First-principles data

Crystal & Space group & Case & Functional & Remark & Result \\
\hline
rhombohedral NbB$_{3}$ & No. 166 & - & r²SCAN & - & D(E) averaged from about 0.2 eV below to about 0.2 eV above E$_{F}$ 0.390 states/eV per atom \\
orthorhombic Ba$_{3}$SrO$_{8}$ & No. 44 & - & HSE06 & - & Debye temperature from elastic constants 228.7 K \\
orthorhombic MoCrB$_{2}$ & No. 38 & - & AM05 & - & D(E) averaged from about 0.2 eV below to about 0.2 eV above E$_{F}$ 0.598 states/eV per atom; mean Fermi velocity ⟨v$_{F}$⟩ 4.009 10⁵ m/s \\
Zr2TiAg & P4/mmm & on the lattice of Zr2TiCu & MS1 & doubtful & mean Fermi velocity ⟨v$_{F}$⟩ 2.968 10⁵ m/s \\
rhombohedral BiIn$_{3}$S$_{2}$Te$_{4}$ & No. 160 & on the lattice of BiSc3S2Te4 & r2SCAN+D3(BJ) & without LO-TO splitting & highest-frequency Γ mode without LO–TO splitting 245 1/cm \\
KLiCdO2 & C2/m & - & PBEsol & - & heat of formation -1.4 eV per atom \\
monoclinic MgGeAs$_{2}$O$_{8}$ & No. 12 & - & MACE-MPA-0 (machine-learned potential) & - & heat of formation -1.7 eV per atom \\
rhombohedral TaNbW$_{2}$C$_{3}$ & No. 160 & - & WC & doubtful: it includes the strain energy of another functional's geometry & heat of formation -0.3 eV per atom \\
tetragonal BaMgO$_{2}$ & No. 129 & - & AM05 & - & mean atomic volume 15 Å³/atom \\
antiperovskite Co$_{3}$CuN & - & - & HSE12 & without LO-TO splitting & highest-frequency Γ mode without LO–TO splitting 689 1/cm \\
rhombohedral ZrSn$_{3}$S$_{7}$Se & No. 160 & - & PET-OMat-S (machine-learned potential) & - & C$_{44}$ 17.36 GPa; Poisson's ratio ν$_{H}$ in the Hill approximation 0.249; longitudinal wave velocity of the polycrystalline aggregate 3.852 km/s; transverse acoustic velocity v$_{T}$ in polycrystalline form 2.226 km/s; Debye temperature from elastic constants 252.2 K \\
PtGe2 & Fm-3m & on the lattice of PtSn2 & HSE06 & - & D(E) averaged from about 0.2 eV below to about 0.2 eV above E$_{F}$ 0.420 states/eV per atom; mean Fermi velocity ⟨v$_{F}$⟩ 8.670 10⁵ m/s \\
hexagonal Sb$_{2}$Te & No. 164 & +3% biaxial strain in the (0001) plane, other dimensions held & r2SCAN+D3(BJ) & - & frequency of the lowest Γ-point optical mode (negative values denote imaginary frequencies) 18.46 1/cm \\
tetragonal AgCdAsO$_{4}$ & No. 82 & - & PBEsol & - & heat of formation -0.9 eV per atom \\
monoclinic Cd$_{2}$Ge$_{2}$AsP$_{3}$ & No. 5 & +2% uniaxial strain along [100] & PET-OMat-S (machine-learned potential) & without LO-TO splitting & highest-frequency Γ mode without LO–TO splitting 344 1/cm \\
cubic Zr$_{6}$AgGa & No. 200 & - & rSCAN & - & heat of formation -0.2 eV per atom \\